Mo2Ag2Cu (space group I4mm) by r2SCAN => ΔEf 0.43 eV atom⁻¹